{"compound": "α-aluminum oxide", "system": "Ga_Al-N_O associate, charge +2, spin 1/2, about C1 symmetry, nucleus: Al with 6 O at 1.84 to 2.04 Å, 2.88 Å from the atom with the most spin", "method": "r2SCAN on HSE06 geometries", "remark": "the isotropic part lacks core polarization", "a_iso(²⁷Al) [MHz]": 15.3, "²⁷Al anisotropic hyperfine constant b (A∥ = a + 2b) [MHz]": 2.16}
{"compound": "wurtzite aluminum nitride", "system": "Hf_Al-Hf_Al associate, charge +1, spin 1/2, about Cs symmetry, nucleus: Al with 4 N at 1.88 to 1.89 Å, 3.19 Å from the atom with the most spin, mean of 2 alike", "method": "PBEsol on HSE06 geometries", "remark": "the isotropic part lacks core polarization", "a_iso(²⁷Al) [MHz]": 16.4, "²⁷Al anisotropic hyperfine constant b (A∥ = a + 2b) [MHz]": 0.77}